[r²SCAN ΔSCF on r²SCAN+rVV10 geometries] SiO₂(101) (α-cristobalite, single SiOH: 4.9 nm⁻²), N atom (in a molecule with no bond to the surface; bonded to 2 C and W; accepting an H bond from O; one of 2 alike) of intact adsorbed W(NtBu)2(NMe2)2, θ = 0.61 nm⁻² (remark: its lab check passed, but had no case like this): binding energy E_b of the nitrogen 1s level with respect to the vacuum level of the surface without adsorbates (calibrated to one measured line) = 403.89 eV
[HSE06] monoclinic HfO₂, N_O-Nb_Hf associate, charge +1, spin 1/2, on the O site with 3 Hf at a mean 2.08 Å, about C1 symmetry, nucleus: O with 3 Hf at 2.02 to 2.16 Å, 2.8 Å from the atom with the most spin (remark: this charge is never the stable one): ¹⁷O A_iso = -9.28 MHz, anisotropic ¹⁷O hyperfine coupling constant b (A∥ = a + 2b) = -4.78 MHz, quadrupolar coupling constant χ of oxygen-17 = 0.92 MHz, EFG asymmetry (V_xx − V_yy)/V_zz = 0.87, atomic spin population (Voronoi partitioning) = 0.028 electrons, s-orbital spin population in the atom's PAW sphere = 0.001 electrons